Within MACE-MPA-0 (machine-learned potential), Hf2CaBa3O8 [P-3m1] is found to have a lowest optical phonon frequency at Γ (imaginary shown as negative) of -105.6 1/cm.
Within PET-MAD-S 1.6 (machine-learned potential), Pd6ScGe2 [P-62m] is found to have a lowest optical phonon frequency at Γ (imaginary shown as negative) of 43.38 1/cm.
Within MACE-MPA-0 (machine-learned potential), In2Sr4C [I4_1/amd] is found to have a lowest optical phonon frequency at Γ (imaginary shown as negative) of 38.14 1/cm.
Eu4PdCuZn2 [P-6m2] was studied in rVV10, where its lowest optical phonon frequency at Γ (imaginary shown as negative) equals 24.95 1/cm.
Ag2HgSiS3Se [Cm] was studied in GGA-PBEsol, where its lowest optical phonon frequency at Γ (imaginary shown as negative) equals 21.06 1/cm.
Within PET-OMAD-S (machine-learned potential), PdLa2As2 [P6_3/mmc] is found to have a lowest optical phonon frequency at Γ (imaginary shown as negative) of 34.84 1/cm.
Fe2TiScC [P4/mmm] was studied in LDA, where its lowest optical phonon frequency at Γ (imaginary shown as negative) equals 117.6 1/cm.
Within PET-OMat-S (machine-learned potential), LuCo2Ga2 [I4/mmm] is found to have a lowest optical phonon frequency at Γ (imaginary shown as negative) of 65.90 1/cm.
GaW2C [P6_3/mmc] was studied in SevenNet-0 (machine-learned potential), where its lowest optical phonon frequency at Γ (imaginary shown as negative) equals 27.00 1/cm.
Al2Ni5Fe [I4/mmm] was studied in GGA-PBEsol, where its lowest optical phonon frequency at Γ (imaginary shown as negative) equals 110.0 1/cm.
PbMg4SiO8 [P3m1] was studied in MACE-MPA-0+D3(BJ) (machine-learned potential), where its lowest optical phonon frequency at Γ (imaginary shown as negative) equals 86.18 1/cm.
Within GGA-PBEsol, Al3GaNb2 [R-3m] is found to have a lowest optical phonon frequency at Γ (imaginary shown as negative) of 87.37 1/cm.